DFT results

Q: What does PBEsol give for Sn$_{2}$Na in I4/mmm?
A: The lowest optical-branch frequency at the BZ center (negative for an imaginary mode) is 102.0 cm-1.

Task: estimate the PBE result for TaTiBa$_{2}$O$_{6}$ in P4/mmm (at the lattice parameters of Ba$_{2}$HfTaO$_{6}$).
Answer: average nearest-neighbor distance ⟨d$_{NN}$⟩ 2.216 Å and average Ti-site bond length (6 nearest neighbors) 2.097 Å

Task: estimate the PBE result for Al$_{4}$Cu$_{11}$Ag in P-4m2 (at p = 3 GPa).
Answer: ΔV/V$_{0}$ -2.213 %

Q: What does LDA give for InLiO in P4/mmm?
A: The average volume per atom is 13 Å3/atom.

Task: estimate the rev-vdW-DF2 result for Mo4SeTe7 in Pm (-0.8% biaxial strain in the (001) plane) (remark: doubtful).
Answer: harmonic average of the effective mass of holes over crystal directions 2.506 mₑ

Q: What does PBE give for Zr$_{5}$SiN$_{8}$ in R-3m?
A: The average volume per atom is 13 Å3/atom.

Q: What does revPBE give for ordered Cd$_{0.4}$Zn$_{0.6}$Se$_{0.8}$Te$_{0.2}$ in Imm2 ((001)-plane biaxial strain: -3%)?
A: The harmonic average of the effective mass of holes over crystal directions is 0.569 mₑ, the E$_{strain}$ is 8.546 meV per atom and the average in-plane stress (tensile positive) is -1.666 GPa.

Task: estimate the LDA result for BaZnGeSb2 in P-6m2.
Answer: average volume per atom 31 Å3/atom

Task: estimate the PBEsol result for TaTe$_{4}$ in P4/mcc.
Answer: Poisson's ratio (Hill) 0.272, longitudinal wave velocity of the polycrystalline aggregate 2.893 km s⁻¹, shear sound speed (polycrystalline) 1.618 km s⁻¹ and Debye temperature Θ$_{D}$ from the average sound velocity 175.0 K

Q: What does PBE+D3(BJ) give for ReMo$_{3}$S$_{5}$Se$_{3}$ in P3m1 ((0001)-plane biaxial strain: -1.6%)?
A: The unit-cell parameter a is 3.159 Å, the c-axis length is 24.60 Å, the calculated density is 6.804 g/cc, the average nearest-neighbor distance ⟨d$_{NN}$⟩ is 2.434 Å, the shortest Re–X distance (X in the first shell) is 2.391 Å and the longest Re–neighbour distance in the first coordination sphere is 2.394 Å.

Q: What does SevenNet-l3i5 (machine-learned potential) give for Ni$_{2}$PtZrSi$_{4}$ in Pm (remark: doubtful: it relaxed to a cell whose proportions differ from the given one's by over 8%)?
A: The average volume per atom is 14 Å3/atom.

Task: estimate the PBEsol result for BeCdSi2P4 in I-4 (at 12 GPa).
Answer: average volume per atom 17 Å3/atom

Q: What does LDA give for In$_{2}$AlSc$_{3}$N$_{6}$ in P31m (at the lattice parameters of Ga$_{3}$AlIn$_{2}$N$_{6}$)?
A: The harmonic average of the effective mass of holes over crystal directions is 1.583 mₑ.

Task: estimate the PBEsol result for VNb$_{4}$C$_{2}$N$_{3}$ in Cm ((001)-plane biaxial strain: -1%).
Answer: unit-cell parameter a 10.14 Å, b 3.055 Å, c-axis length 7.565 Å, calculated density 7.933 g/cc, average nearest-neighbor distance ⟨d$_{NN}$⟩ 2.118 Å and shortest V–X distance (X in the first shell) 2.026 Å

Task: estimate the PBE result for AlInSrO$_{4}$ in R3m.
Answer: m$_{e}$* 0.31 mₑ

Task: estimate the PET-OMat-S (machine-learned potential) result for FeCo3 in Pm-3m (remark: without LO-TO splitting).
Answer: ω$_{max}$(Γ) 284 cm-1